First-principles data

- 4-formula-unit SrTiO3 perovskite supercell with 1 Ba substituted for Sr, epitaxial (001) film, misfit strain 0%, Pm symmetry, a ≤ b in pseudocubic notation: r²SCAN+rVV10 (remark: not checked against measurements; for one orientation of the dopants) lattice constant a 3.924 Å, lattice constant b 3.924 Å, lattice constant c 3.922 Å, volume per formula unit 60.40 Å³, mean bond angle at the anions that join octahedra 175.4 degrees, largest deviation of a cell angle from 90° 0.1 degrees
- wurtzite-type Al0.75Sc0.25N with gallium substituted on 33.3% of the cation sites, unstressed, disorder represented by a single Al20Ga16Sc12N48 quasirandom cell: DFT-PBEsol lattice constant a 3.241 Å, lattice constant c 5.098 Å
- Mg/Hf co-substituted wurtzite AlN with cation-site fractions of 12.5% Mg and 12.5% Hf, unstressed, disorder represented by a single Al36Mg6Hf6N48 quasirandom cell: DFT (r2SCAN) (remark: not checked against measurements) lattice constant a 3.212 Å, lattice constant c 5.011 Å
- Ruddlesden-Popper Sr2TiO4 with 2 La for Sr and 2 Na for Sr in 4 formula units, lowest arrangement found, stress-free, space group Cmm2, the ideal Ruddlesden-Popper cell's axes a ≤ b: r²SCAN+rVV10 (remark: not checked against measurements) lattice constant a 3.841 Å, lattice constant b 3.842 Å, lattice constant c 12.551 Å, volume per formula unit 92.59 Å³, mean bond angle at the anions that join octahedra 168.1 degrees
- rutile TiO2, (101) film at 0% biaxial strain, space group P42/mnm, the ideal rutile cell's axes: r²SCAN+rVV10 (remark: not checked against measurements) lattice constant a 4.584 Å, lattice constant b 4.584 Å, lattice constant c 2.951 Å, volume per formula unit 31.00 Å³
- wurtzite-type Al0.67Sc0.33N with boron substituted on 16.7% of the cation sites, (0001) film, in-plane biaxial strain +1%, a single quasi-random Al24Sc16B8N48 configuration: DFT (r2SCAN) (remark: not checked against measurements) lattice constant a 3.253 Å, lattice constant c 4.833 Å
- cerium-doped Hf0.5Zr0.5O2 in the polar Pca2_1 phase, Ce on 12.5% of cation sites, (111) film, in-plane biaxial strain +2%, a single quasi-random Hf14Zr14Ce4O64 configuration: DFT-PBEsol (remark: not checked against measurements) lattice constant a 5.319 Å, lattice constant b 5.132 Å, lattice constant c 5.150 Å
- rutile TiO2 with 2 Al_Ti and 1 V_O per 8-f.u. cell, min-energy config. found, (110) film, 50% of full strain to MoO2 lattice, SG Cm, ideal rutile axes, a ≤ b: DFT (LDA) (remark: not checked against measurements) lattice constant a 4.595 Å, lattice constant b 4.595 Å, lattice constant c 2.843 Å, volume per formula unit 30.01 Å³, largest deviation of a cell angle from 90° 0.4 degrees